loss of one H atom from adsorbed CH₃CH₂CH₂C to the Rh(100) surface, leaving CH₃CH₂CHC* and H*
functional: non-spin-polarized r²SCAN+rVV10//rev-vdW-DF2
remark: the same calculation in rev-vdW-DF2 missed its lab check; these minima needn't be the lowest
forward barrier height from the neighbouring reactant-side minimum to the transition state: 0.518 eV
intrinsic reverse barrier from the local minimum adjoining the transition state on the product side: 0.632 eV

the reaction AlH2(Cp)* → AlH(Cp)* + H* on Ni2Al3(10-11)
functional: non-spin-polarized r²SCAN+rVV10//rev-vdW-DF2
remark: the same calculation in rev-vdW-DF2 missed its lab check; these minima needn't be the lowest
forward barrier height from the neighbouring reactant-side minimum to the transition state: 0.125 eV
intrinsic reverse barrier from the local minimum adjoining the transition state on the product side: 0.039 eV

the reaction CHCC* → CH* + C2* on ScSi(010)
functional: non-spin-polarized r²SCAN+rVV10//rev-vdW-DF2
remark: the same calculation in rev-vdW-DF2 missed its lab check; these minima needn't be the lowest
forward barrier height from the neighbouring reactant-side minimum to the transition state: 1.050 eV
intrinsic reverse barrier from the local minimum adjoining the transition state on the product side: 1.045 eV